Simulation summary

crystal & case & functional & remark & result \\
\hline
H-passivated Si(100)-2×1 surface made up of H–Si–Si–H dimers & band of the skeletal bend at CH bonded to two C and Si (mixed with the skeletal bend at CH bonded to two C; the higher in wavenumber of 2 such; one mode per cell) at the reacting site after the step Si-H* + CoCp2 → Si-C5H5* + CoH(C5H5), 1.2 nm² cell & PBEsol & not checked against measurements; the product may have lower forms; rough, from few k-points & infrared intensity per cell, sum of the two in-plane polarizations 0.2 km/mol \\
α-cristobalite SiO2(101) with 4.9 single silanols per nm² & band of the rock of CH3 bonded to N (mixed with the antisymmetric deformation of CH3 bonded to N; the highest in wavenumber of 3 such; 2 modes per cell) at the reacting site after the step O-SiMe3* + ZrCp(NMe2)3 → O-Zr(C5H5)(NMe2)2* + SiMe3(NMe2) (earlier: SiMe3(NMe2) binds at O-H and loses NMe2 as HNMe2), 1.6 nm² cell & r²SCAN+rVV10 & not checked against measurements; the product may have lower forms & IR intensity per cell with the field normal to the surface 2.2 km/mol \\
bare Mo(110) surface & band of the scissor of CH2 bonded to C and three Mo (one mode per cell) at the reacting site before the step Et* + H* → C2H6 (earlier: C2H6 dissociates at a bond to H), 1.1 nm² cell & r²SCAN+rVV10 & not checked against measurements & IR intensity per cell with the field normal to the surface 0.7 km/mol \\
fluorinated α-Al2O3(0001), with 15.3 bridging F per nm² & band of the Al-F stretch of F bonded to two Al (mixed with the symmetric Al-F stretch of F bonded to two Al; motion of the slab's own bonds; 20 modes per cell), 1.4 nm² cell & PBEsol & not checked against measurements & IR intensity per cell with the field normal to the surface 0.0 km/mol \\
(0001) surface of β-Si3N4 bearing 6.0 NH2 and 6.0 NH per square nanometer & band of the bend of CH bonded to two C and Ru (mixed with the C-C stretch of CH bonded to two C and Ru; the highest in wavenumber of 7 such; 2 modes per cell) at the reacting site after the step Ru(chd)(CO)3 → Ru(chd)(CO)2* + CO (chd = 1,3-cyclohexadiene), 1.5 nm² cell & PBEsol & not checked against measurements; the product may have lower forms & IR intensity per cell with the field normal to the surface 0.1 km/mol \\
Si0.5Ge0.5(100), dimers OH-terminated on Si and H-terminated on Ge, alternating sides along the row & band of the O-H stretch of OH bonded to Si (3 modes per cell) at the reacting site before the step O-H* + SiMe3(NMe2) → O-SiMe3* + HNMe2, 1.2 nm² cell & r²SCAN+rVV10 & not checked against measurements; one random arrangement of the alloy & IR intensity per cell with the field normal to the surface 47 km/mol \\
hydroxylated (-111) surface of monoclinic HfO2 with 2.3 terminal OH/nm² and 2.3 bridging OH/nm² & band of the bend of OH bonded to two Hf (the higher in wavenumber of 2 such; 2 modes per cell) at the reacting site after the step O-H* + MoOCl4 → O-MoOCl3* + HCl, 1.3 nm² cell & r²SCAN+rVV10 & not checked against measurements; other bonds also changed, which the equation doesn't show; the product may have lower forms & IR intensity per cell with the field normal to the surface 9.9 km/mol \\
Ru(0001) with 0.25 ML of O in hcp hollows, (2×2) & band of the up-and-down vibration of H bonded to three Ru (2 modes per cell) at the reacting site after the step H2 → H* + H* (H2 dissociates at a bond to H), 1.0 nm² cell & rev-vdW-DF2 & not checked against measurements; the product may have lower forms & IR intensity per cell with the field normal to the surface 0.2 km/mol \\
a-InGaZnO4 (6.9 OH/nm²) & band of the bend of OH bonded to Ga (the higher in wavenumber of 2 such; one mode per cell) at the reacting site before the step O-H* + WF6 → O-WF5* + HF, 1.2 nm² cell & PBEsol & not checked against measurements; one small patch, and a learned potential made the glass; rough, from few k-points & infrared intensity per cell, sum of the two in-plane polarizations 94 km/mol \\
otherwise hydrogen-terminated Ge(110) surface & band of the Ge-H stretch of GeH bonded to three Ge (one mode per cell) beside the reacting site before the step PH3(g) → PH2* + H* (at two bonded surface atoms (bare Ge and bare Ge)), 1.4 nm² cell & PBEsol & not checked against measurements & IR intensity per cell with the field normal to the surface 14 km/mol \\
(10-10) surface of GaN with one NH2 group bonded to each outermost gallium and one hydrogen atom to each outermost nitrogen & band of the antisymmetric N-H stretch of hydrogen-bonded NH2 bonded to Ga (one mode per cell) at the reacting site after the step N-H* + SiMe3(NMe2) → N-SiMe3* + HNMe2, 1.0 nm² cell & r²SCAN+rVV10 & not checked against measurements; the product may have lower forms & IR intensity per cell with the field normal to the surface 3.4 km/mol \\